DFT results

A neutral silicon vacancy defect (site 11 of 11) in monoclinic GeSi11C2 [Cm, no. 8] (relative to the pure elements, supercell of 28 atoms) was studied in r²SCAN, where its formation energy E_f equals 2.44 eV.

A neutral rhodium vacancy defect (site 1 of 2) in tetragonal HfRh6Ga [P4/mmm, no. 123] (relative to the pure elements, supercell of 32 atoms) was studied in MACE-MPA-0 (machine-learned potential), where its formation energy E_f equals 1.76 eV.